Simulation summary

* 4H-silicon carbide in P6$_{3}$mc, no. 186, tungsten-for-silicon substitution, 4H polytype, quasi-cubic (k) Si site, neutral, 2 unpaired electrons: PBEsol (partly with r2SCAN force constants) + T-matrix (remark: not checked against measurements; leaves out scattering by the defect's spin or reorientation; from a small supercell, whose images affect the defect strongly) lowest-lying phonon scattering resonance frequency, phase-shift derived, sharp or broad 2.5 THz